Computed values

Calculations on RbBaRhF<sub>6</sub> [F-43m] with HSE06 hybrid DFT yield a ΔH<sub>f</sub> of -2.9 eV atom⁻¹.